Simulation summary

TiFeO$_4$ (I$\bar{4}$m2); r²SCAN+rVV10; mean density of states in a window of roughly ±0.4 eV centred on E$_F$ 0.154 states/eV per atom; spin polarisation near the Fermi level 48.74 %; maximum site-projected spin moment 3.358 μB
CaAuBi$_2$(100) surface (P4/nmm), 11.7 Å film; DFT-PBEsol; γ$_{surf}$ 0.6 J m⁻²
VW$_3$Ir$_4$ (Imm2); HISS; calculated band-gap energy 0.0 eV
CaLa2HfO6 (R3), V substituting for Hf, 1 in 4; DFT-HSE06 (remark: doubtful: two programs disagree under PBEsol); substitution energy E$_{sub}$ 3.2 eV
elpasolite K$_2$NaCrF$_6$(110) surface, 5.8 Å film; DFT-r2SCAN; maximum site-projected spin moment 2.500 μB
indium niobate (P2/c), point defect Ag$_{Nb}$, 1 in 4; DFT-HSE06; calculated width of the largest electronic gap close to E$_F$ 2.440 eV; calculated energy separation between the highest filled and lowest empty states 2.024 eV
V$_{11}$Co(001) surface (Immm), 12.3 Å film; DFT (LDA) (remark: doubtful: it includes the strain energy of another functional's geometry); γ$_{surf}$ 3.1 J m⁻²
PtAu(110) surface (P4/nmm), 7.9 Å film; DFT-PBEsol; γ$_{surf}$ 1.7 J m⁻²
CdSnZnO$_3$ (P2$_1$/m); SevenNet-l3i5 (machine-learned potential); Hill-averaged shear modulus G$_H$ 16.46 GPa; E$_{VRH}$ 44.14 GPa; ν (Hill average) 0.341; polycrystalline longitudinal elastic wave velocity v$_l$ 3.244 km/s; transverse acoustic velocity v$_T$ in polycrystalline form 1.595 km/s; θ$_D$ from the mean sound velocity 217.5 K
ordered Mg$_{0.5}$Cd$_{0.25}$Zn$_{0.25}$O (P3m1), point defect N$_{O}$ (next to 1 Cd and 3 Zn), 1 in 16; DFT-HSE06 (remark: doubtful: it includes the strain energy of another functional's geometry); substitution energy E$_{sub}$ 5.4 eV
Ba$_6$PtAu$_2$Zn (R3), point defect Zn$_{Au}$ (q = 0) (next to 1 Zn), 30-atom cell, from the pure elements; r²SCAN+SOC (remark: doubtful: it includes the strain energy of another functional's geometry); defect formation enthalpy ΔH$_f$ 1.4 eV
Y$_5$Bi$_4$S (I4/m); DFT-PBEsol (remark: without LO-TO splitting); maximum zone-center phonon frequency (no LO-TO splitting) 217 cm⁻¹
WIr8 (I4/mmm), (001) surface, 5.8 Å film; vdW-DF3-opt1 (remark: doubtful: it includes the strain energy of another functional's geometry); γ$_{surf}$ 3.6 J m⁻²
Ru$_2$O$_5$(100) surface (C2/m), 7.7 Å film; PBEsol+DMFT; largest long-lived d-shell local moment in the paramagnetic state 0.283 μB; largest instantaneous d-electron local moment 1.706 μB; quasiparticle mass renormalisation 1.273
HgZn$_5$Se$_3$Te$_3$ (Cm), point defect Se$_{Te}$ (q = 0) (site 2 of 3), 36-atom cell; HLE17; calculated width of the largest electronic gap close to E$_F$ 1.174 eV; calculated energy separation between the highest filled and lowest empty states 1.174 eV
Li$_3$OsO$_4$(010) surface (C2/m), 7.2 Å film; DFT-PBEsol (remark: not the ground state); work function Φ 4.6 eV
Sr$_2$HfPtO$_6$ (C2/m), point defect In$_{Hf}$, 1 in 4; SCAN+rVV10; maximum site-projected spin moment 0.125 μB
Mg$_2$TiPd$_9$ (P4/mmm), point defect W$_{Ti}$, 1 in 4; DFT-r2SCAN; lattice parameter a 3.916 Å; unit-cell edge length c 11.79 Å; average distance from the dopant site to its 12 nearest neighbors 2.723 Å; per-atom volume change ΔV/V$_0$ 0.029 %
Hf$_5$Sb$_4$ (I4/m); DFT-HSE06 (remark: doubtful: it includes the strain energy of another functional's geometry); ΔE$_f$ -0.5 eV/atom
Ca$_2$Cu$_4$Si$_3$P (P4mm), point defect Si$_{P}$ (q = 0), 40-atom cell, from the pure elements; DFT-HSE06 (remark: doubtful: it includes the strain energy of another functional's geometry); defect formation enthalpy ΔH$_f$ 0.9 eV
Ti$_3$O$_4$ (Fmmm); DFT-r2SCAN (remark: doubtful: two programs disagree under PBEsol); absorption index k at 589 nm 3.185; absorption index k at 193 nm 0.519
YZrAs (I4/mmm), point defect As$_{Y}$ (q = 0), 30-atom cell, from the pure elements; DFT-r2SCAN; defect formation enthalpy ΔH$_f$ 2.7 eV
Al2SiS (I-42d), Ni substituting for Al, 1 in 32; r²SCAN0; calculated width of the largest electronic gap close to E$_F$ 2.362 eV; calculated energy separation between the highest filled and lowest empty states 2.362 eV; net spin magnetization integrated over the cell 1 μB; maximum site-projected spin moment 0.981 μB
gadolinium chromate(V) (I4$_1$/amd), (110)-oriented surface, 5.1 Å film; DFT-PBEsol; net magnetic moment μ 1.3 μB/atom
Ba$_2$Pt$_2$In(010) surface (C2/c), 6.2 Å film; DFT-r2SCAN; work function Φ 2.4 eV
Sn$_3$Br$_2$I$_4$ (P$\bar{3}$m1), point defect Vac$_{I}$ (q = 0) (site 2 of 2), 36-atom cell, from the pure elements; DFT-HSE06 (remark: doubtful: it includes the strain energy of another functional's geometry); defect formation enthalpy ΔH$_f$ 2.2 eV
BaIr (R$\bar{3}$m); DFT-r2SCAN; maximum site-projected spin moment 0.530 μB
Ca$_3$Ga$_2$Ge$_4$ (C2/m), point defect As$_{Ge}$ (next to 1 Ga and 2 Ge), 1 in 12; MACE-MPA-0 (machine-learned potential); substitution energy E$_{sub}$ -0.4 eV
Y3Ag2Al7 (C2/m), Ga substituting for Al (6-fold site), 1 in 21; DFT-r2SCAN; lattice parameter a 9.578 Å; lattice constant b 5.528 Å; unit-cell edge length c 9.317 Å; average distance from the dopant site to its 6 nearest neighbors 2.732 Å; per-atom volume change ΔV/V$_0$ -0.206 %
BaAuSn$_3$ (I4mm); DFT (LDA) (remark: doubtful: it includes the strain energy of another functional's geometry); ΔE$_f$ -0.6 eV/atom
ordered GaP$_{0.625}$As$_{0.375}$ (R3m), point defect Ga$_{P}$ (q = 0) (site 2 of 5), 48-atom cell, from the pure elements; BEEF-vdW (remark: doubtful: it includes the strain energy of another functional's geometry); defect formation enthalpy ΔH$_f$ 2.6 eV
LaAu$_4$ (I4/mmm); PET-OMat-S (machine-learned potential); Hill-averaged shear modulus G$_H$ 13.24 GPa; E$_{VRH}$ 37.97 GPa; second-order elastic constant C$_{11}$ 128.1 GPa; second-order elastic constant C$_{12}$ 89.31 GPa; second-order elastic constant C$_{13}$ 74.43 GPa; second-order elastic constant C$_{33}$ 127.1 GPa